Computed values

Within r²SCAN+rVV10, GeBi3SbTe7 [P3m1] (+2.4% biaxial strain in the (0001) plane, other dimensions held) is found to have a CBM effective mass of 0.15 m₀. AlGaZnO4 [No. 160] (shear strain of +2.25% between the [11-20] and [1-100] directions) was studied in DFT (PBEsol), where its CBM effective mass equals 0.27 m₀. Within DFT (r2SCAN), SiGe [No. 156] (+2% biaxial strain parallel to (10-10), zero out-of-plane strain) (remark: doubtful: the k-points may have missed a band edge, or a crossing of bands) is found to have a CBM effective mass of 0.15 m₀. Within DFT (PBEsol), As2O5 (arsenic pentoxide) [No. 43] (+2.4% biaxial strain parallel to (100), zero out-of-plane strain) is found to have a CBM effective mass of 0.46 m₀. Within DFT (PBEsol), AgCrO2 [C2/m] (remark: doubtful) is found to have a CBM effective mass of 0.82 m₀. Cd6S5Se [No. 8] was studied in DFT (PBE), where its CBM effective mass equals 0.12 m₀. Within DFT (PBE), NaHSn2O5 [No. 8] (cell parameters taken from NaHZr2O5) (remark: doubtful: the gap is so narrow that the bands may be inverted) is found to have a CBM effective mass of 0.23 m₀. Au2AsPO8 [C2] was studied in SCAN, where its CBM effective mass equals 2.98 m₀. BiBa3NaO6 [No. 167] (+2% [1-100] uniaxial strain) was studied in DFT-LDA, where its CBM effective mass equals 0.50 m₀. A freestanding sheet of InAgI2 (+1.6% uniaxial strain along the shortest lattice vector) was studied in LAK (remark: doubtful: the k-points may have missed a band edge, or a crossing of bands), where its CBM effective mass equals 0.54 m₀. MoWSe2Te2 [No. 156] (-1.5% biaxial strain parallel to (0001), zero out-of-plane strain) was studied in optB88-vdW (remark: doubtful: the k-points may have missed a band edge, or a crossing of bands), where its CBM effective mass equals 0.56 m₀. Within GLLB-SC, a freestanding sheet of Pt4SeS7 (+2% equibiaxial in-plane strain) is found to have a CBM effective mass of 0.56 m₀.